Crystal  Symmetry  System  Theory  Result
YInSc2Te2  P4mm  -0.8% biaxial strain in the (001) plane  HISS+SOC  atomic volume 26 Å³/atom
ordered Ti<sub>2</sub>Ge<sub>0.5</sub>Si<sub>0.5</sub>C  P-6m2  -  r²SCAN  mean density of states in a window of roughly ±0.2 eV centred on E<sub>F</sub> 0.379 states/eV per atom